First-principles data

Q: What does HSE06 on r2SCAN geometries give for an O atom (bonded to 2 In and 2 Zn; 2.83 Å from the defect) at an O vacancy holding one H (charge +1; as H on metal; the missing O was bonded to 2 Ga and 1 Zn; nearest metals Ga at 1.7 Å, Zn at 2.1 Å, Ga at 2.8 Å, Zn at 2.9 Å and In at 3.4 Å) in amorphous oxide with a metal composition of In:Ga:Zn = 2:1:2 (remark: such values missed their lab check; a learned potential made the glass; includes a lasting rearrangement of the glass)?
A: The nuclear quadrupole coupling constant C_Q of ¹⁷O is -2.14 MHz.

Q: What does r2SCAN give for an In atom (bonded to 5 O at 2.09 to 2.19 Å) in amorphous In-Zn oxide (In:Zn = 1:1) (defect-free, quenched sample 6) (remark: such values missed their lab check, which had only other elements; a learned potential made the glass)?
A: The ¹¹⁵In nuclear quadrupole coupling constant (C_Q) is 325 MHz and the η (EFG) is 0.07.

Task: estimate the r2SCAN result for a B–Si defect pair (B_{Si}–Si_{N}) in β-Si3N4 (N site in a shell of 3 Si, mean radius 1.73 Å, charge states 0 and -1 with net moments of 0 μB and 1 μB respectively) (remark: the same atoms are lower as another defect; one charge is never the lowest (negative U)).
Answer: ΔQ in the one-dimensional configuration coordinate diagram (0/-1) 3.02 amu^½ Å and largest atomic displacement between the 0 and -1 charge states 0.45 Å

Q: What does RPBE on rescaled rev-vdW-DF2 geometries give for Zn in place of one Si atom in the top plane of the Si/Ti-terminated C54-TiSi2(131) surface (axes a < b < c) (remark: the same calculation in rev-vdW-DF2 missed its lab check on pure metals)?
A: The substitutional energy of Zn at the Si site (μ_Zn and μ_Si from the pure solids) is 0.54 eV and the E_seg (vs. equivalent site 4.6 Å deep, negative when this site is preferred) is -0.55 eV.

Task: estimate the RPBE + transition-state theory with a kT/h prefactor result for an interfacial Ge dangling bond (Si₂Ge back-bonds) at SiO2 on unstrained Si0.5Ge0.5(001) (0.9 Å into the Si0.5Ge0.5 from interface 1, total charge 0, reaction: Ge-H + H′2 → Ge-H′ + HH′) (remark: one path at one site in one model; HSE06 and r2SCAN have different tops; the same calculation in HSE06 missed its lab check).
Answer: log₁₀ of the forward reaction rate (s⁻¹) including zero-point energy at 125 °C -28.4, log₁₀ of the forward reaction rate (s⁻¹) including zero-point energy at 400 °C -11.3, log10(k_reverse [s⁻¹]) at 125 °C, incl. ZPE -28.4 and log10(k_reverse [s⁻¹]) at 400 °C, incl. ZPE -11.3

Q: What does r2SCAN on HSE06 geometries give for an In–Sc defect pair (In_{Hf}–Sc_{Hf}) in m-HfO2 (charge -1, spin 1/2, about C1 symmetry, nucleus: O with 2 Hf at 2.01 to 2.12 Å and 1 In at 2.11 Å, 2.93 Å from the atom with the most spin) (remark: a lower, rearranged state exists; in a test radical the isotropic part was over 25% off the all-electron value)?
A: The a_iso(¹⁷O) is -6.61 MHz and the ¹⁷O anisotropic hfi parameter (A∥ − a)/2 is -6.13 MHz.

Q: What does rev-vdW-DF2 give for an antiparallel bilayer of CdI2-type ZnBr2 on HfSe2 midway between AbC AcB and AbC BaC stacking (registry given bottom first, anions in caps, strained to a shared lattice constant a) (remark: not checked against measurements)?
A: The Δφ (electrostatic potential in vacuum, above minus below) is 91.2 mV.

Q: What does PBEsol give for B diffusion along the Σ3 (111)[1-10] symmetric tilt grain boundary in fcc Cu (remark: the same calculation in r2SCAN missed its lab check)?
A: The B_i migration barrier, [1-10] direction is 0.75 eV and the B_i migration barrier, [11-2] direction is 0.75 eV.